DFT results

DFT-PBEsol predicts that Al₃Ru (Pmmn) has a density of electronic states g(E) within roughly 0.2 eV on either side of the Fermi level of 0.575 states/eV per atom.
LDA (VWN) gives Hf2SnN MAX phase (P63/mmc) a density of electronic states g(E) within roughly 0.2 eV on either side of the Fermi level of 0.390 states/eV per atom.
WC predicts that ZnNb₂C (P6₃/mmc) has a density of electronic states g(E) within roughly 0.2 eV on either side of the Fermi level of 0.386 states/eV per atom.
N12 predicts that LiAgZn2 (Fm-3m) has a density of electronic states g(E) within roughly 0.2 eV on either side of the Fermi level of 0.260 states/eV per atom and a Fermi velocity averaged over the Fermi surface of 12.42 10⁵ m/s.
DFT-HSE06 predicts that NbWTiC3 (Amm2) has a density of electronic states g(E) within roughly 0.2 eV on either side of the Fermi level of 0.436 states/eV per atom.
DFT (LDA) gives Cr₂CP₂ (R3̄m) a density of electronic states g(E) within roughly 0.2 eV on either side of the Fermi level of 0.882 states/eV per atom.
HISS predicts that YCo2Zn (R3m) (remark: doubtful: it relaxed to a cell whose proportions differ from the given one's by over 8%) has a density of electronic states g(E) within roughly 0.2 eV on either side of the Fermi level of 0.355 states/eV per atom, a spin polarization near the Fermi level of 17.16 % and a highest spin moment of any atom of 2.010 μB.
DFT-PBEsol gives Al₄MgSr (P6/mmm) (+2% uniaxial strain along [11-20]) a density of electronic states g(E) within roughly 0.2 eV on either side of the Fermi level of 0.514 states/eV per atom.